Computed values

Crystal & Space group & Method & ρλ along the worst axis [×10⁻¹⁶ Ω m²] \\
\hline
Ca2FeIr3Ge4 & P-4m2 & r²SCAN & 75.7 \\